{"compound": "diamond cubic Si", "space_group": "Fd3̄m, #227", "system": "substitutional aluminum impurity next to cobalt in an interstitial position, charge 0, spin 1, about C3v symmetry, nucleus: Si with 4 Si at 2.34 to 2.39 Å and 1 Co at 2.47 Å, 2.47 Å from the atom with the most spin, mean of 3 alike", "method": "HSE", "remark": "the isotropic part lacks core polarization", "isotropic hyperfine constant a(²⁹Si) [MHz]": -5.62, "silicon-29 dipolar hyperfine coupling constant (A∥ − A_iso)/2 [MHz]": 0.67}